DFT results

Y₂CuAl₃ in P6₃/mmc was studied in PBEsol, where its elastic stiffness c33 equals 164.3 GPa, its elastic stiffness c44 equals 52.38 GPa, its ν (Hill average) equals 0.222, its speed of sound (longitudinal, polycrystalline) equals 5.896 km/s, its S-wave velocity of the polycrystalline material equals 3.525 km/s and its Debye temperature from elastic wave velocities equals 436.7 K.
Within PBEsol, BaAlAs2O8 in P-3m1 is found to have an elastic stiffness c33 of 85.63 GPa, an elastic stiffness c44 of 17.10 GPa, a frequency of the highest optical mode at Γ in the computed cell of 921.5 1/cm, a ν (Hill average) of 0.326, a speed of sound (longitudinal, polycrystalline) of 5.175 km/s and a S-wave velocity of the polycrystalline material of 2.628 km/s.
BaAlP2O8 in P-3m1 was studied in PBEsol, where its elastic stiffness c33 equals 88.38 GPa, its elastic stiffness c44 equals 37.17 GPa, its ν (Hill average) equals 0.267, its speed of sound (longitudinal, polycrystalline) equals 6.233 km/s, its S-wave velocity of the polycrystalline material equals 3.517 km/s and its Debye temperature from elastic wave velocities equals 489.9 K.
Mg₂LaPd₂ in I4/mmm was studied in PBEsol, where its elastic stiffness c33 equals 118.8 GPa, its elastic stiffness c44 equals 15.08 GPa, its ν (Hill average) equals 0.383, its speed of sound (longitudinal, polycrystalline) equals 4.001 km/s, its S-wave velocity of the polycrystalline material equals 1.740 km/s and its Debye temperature from elastic wave velocities equals 212.2 K.
V8O in P42/mnm was studied in PBEsol, where its elastic stiffness c33 equals 348.1 GPa, its elastic stiffness c44 equals 59.85 GPa, its ν (Hill average) equals 0.345, its speed of sound (longitudinal, polycrystalline) equals 6.988 km/s, its S-wave velocity of the polycrystalline material equals 3.400 km/s and its Debye temperature from elastic wave velocities equals 495.1 K.
SrIrGaO₆ in P312 was studied in PBEsol, where its elastic stiffness c33 equals 104.5 GPa, its elastic stiffness c44 equals 39.25 GPa, its ν (Hill average) equals 0.324, its speed of sound (longitudinal, polycrystalline) equals 4.968 km/s, its S-wave velocity of the polycrystalline material equals 2.535 km/s and its Debye temperature from elastic wave velocities equals 354.6 K.
Ni₆SnTeSe in I4mm was studied in PBEsol, where its elastic stiffness c33 equals 192.4 GPa, its elastic stiffness c44 equals 61.92 GPa, its ν (Hill average) equals 0.323, its speed of sound (longitudinal, polycrystalline) equals 4.890 km/s, its S-wave velocity of the polycrystalline material equals 2.501 km/s and its Debye temperature from elastic wave velocities equals 345.5 K.
Within PBEsol, ZrTa2Ir2Ga2 in R-3m is found to have an elastic stiffness c33 of 215.6 GPa, an elastic stiffness c44 of 76.39 GPa, a ν (Hill average) of 0.300, a speed of sound (longitudinal, polycrystalline) of 4.547 km/s, a S-wave velocity of the polycrystalline material of 2.431 km/s and a Debye temperature from elastic wave velocities of 309.5 K.